Computed values

| Formula | Symmetry | Theory | Result |
|---|---|---|---|
| MnB4O7 | R-3, #148 | r²SCAN+U | density 3.07 g/cc |
| NiGa2S4 | P-3m1, #164 | DFT-r2SCAN | magnetic moment per atom 0.29 μB per atom |
| BaLaCr2O6 | P4/mmm, #123 | r²SCAN+U | largest site-resolved magnetic moment 2.04 Bohr magnetons; saturation magnetization 0.00 T; energy gain of the FM state over the most stable alternative spin configuration -55 meV per magnetic atom |
| Y2MgCrO6 | P2_1/c, #14 | DFT-PBE | heat of formation -2.90 eV atom⁻¹ |